compound, space group, method, result
FeLuSi, #129, MACE-MPA-0 (machine-learned potential), C44 60.02 GPa; Poisson's ratio ν_H in the Hill approximation 0.302; polycrystalline longitudinal sound velocity 5.061 km s⁻¹; S-wave velocity of the polycrystalline material 2.694 km s⁻¹; elastic-constant Debye temperature T_D 349.1 K
Al4In2As5Sb, #156, MACE-MPA-0+D3(BJ) (machine-learned potential), C44 23.15 GPa; Poisson's ratio ν_H in the Hill approximation 0.321; Vickers hardness (empirical model) 4.182 GPa; polycrystalline longitudinal sound velocity 4.822 km s⁻¹; S-wave velocity of the polycrystalline material 2.476 km s⁻¹; elastic-constant Debye temperature T_D 280.3 K
CdAg4Sc5, #123, r2SCAN, C44 50.46 GPa; Poisson's ratio ν_H in the Hill approximation 0.312; polycrystalline longitudinal sound velocity 4.600 km s⁻¹; S-wave velocity of the polycrystalline material 2.402 km s⁻¹; elastic-constant Debye temperature T_D 293.2 K
Ag7Si2, #164, PET-OMat-S (machine-learned potential), C44 10.57 GPa; Poisson's ratio ν_H in the Hill approximation 0.441; polycrystalline longitudinal sound velocity 3.416 km s⁻¹; S-wave velocity of the polycrystalline material 1.110 km s⁻¹; elastic-constant Debye temperature T_D 145.6 K